Computed values

crystal & symmetry & system & functional & remark & result \\
\hline
Ti5Si3 & P63/mcm & added Ti atom, having taken the site of one Si, which it pushed off & PBEsol + defect scattering theory & not checked against measurements; only the initial slope, as a whole at.% may add far less; less reliable, as a host atom has left its site & residual resistivity in the dilute limit (averaged over directions) 116 μΩ cm per at.% \\
HfAl & Cmcm & C at a vacancy of Al near Al on Hf's site & PBEsol + defect scattering theory & not checked against measurements; another form has nearly the same energy & residual resistivity in the dilute limit (averaged over directions) 58.6 μΩ cm per at.% \\
monoclinic Mo$_{3}$Al$_{8}$ & C2/m, no. 12 & interstitial nitrogen atom adjacent to a missing aluminum atom ($\mathrm{N_{i}}$–$\mathrm{v_{Al}}$), V_Al on Wyckoff 4i with nearest neighbor Al at 2.65 Å, β = 101° & r²SCAN + defect scattering theory & not checked against measurements; only the initial slope, as a whole at.% may add far less & residual resistivity in the dilute limit (averaged over directions) 1800 μΩ cm per at.%; residual resistivity in the dilute limit (along a) 1380 μΩ cm per at.%; residual resistivity in the dilute limit (along b) 2500 μΩ cm per at.%; residual resistivity in the dilute limit (along c) 1580 μΩ cm per at.% \\
Al6Re & Cmcm & interstitial C next to a vacancy of Al, vacancy on the 8f Al site & LAK + defect scattering theory & not checked against measurements; only the initial slope, as a whole at.% may add far less & residual resistivity in the dilute limit (averaged over directions) 114 μΩ cm per at.% \\
cubic LaAl$_{2}$ & Fd$\bar{3}$m, no. 227 & interstitial carbon atom adjacent to a missing aluminum atom ($\mathrm{C_{i}}$–$\mathrm{v_{Al}}$) & LAK + defect scattering theory & not checked against measurements; probably only metastable against splitting into two defects & residual resistivity in the dilute limit 52.0 μΩ cm per at.% \\
cubic CoSi$_{2}$ & Fm$\bar{3}$m, no. 225 & interstitial vanadium atom adjacent to a missing cobalt atom, in a hole beside the vacant site & PBEsol + defect scattering theory & not checked against measurements & residual resistivity in the dilute limit 20.2 μΩ cm per at.% \\
cubic Al$_{2}$Pt & Fm$\bar{3}$m, no. 225 & added C atom, occupying a Pt site after displacing its Pt atom & PBEsol + defect scattering theory & not checked against measurements; less reliable, as a host atom has left its site; another form has nearly the same energy & residual resistivity in the dilute limit 17.4 μΩ cm per at.% \\
tetragonal Al$_{3}$Os$_{2}$ & I4/mmm, no. 139 & N at a vacancy of Os near Os on Al's site, replacing one 2a Al atom & r²SCAN + defect scattering theory & not checked against measurements; spin-orbit coupling would change it; it's magnetic in only some functionals & residual resistivity in the dilute limit (averaged over directions) 114 μΩ cm per at.%; residual resistivity in the dilute limit (along a) 60.5 μΩ cm per at.%; residual resistivity in the dilute limit (along c) 220 μΩ cm per at.% \\
monoclinic AlAu & P2$_{1}$/m, no. 11 & C at a vacancy of Au near Au on Al's site, replacing one 2e Al atom whose nearest neighbor is Au at 2.61 Å, cell with β = 92° & RPBE + defect scattering theory & not checked against measurements; may depend on the cell's size & residual resistivity in the dilute limit (averaged over directions) 33.0 μΩ cm per at.% \\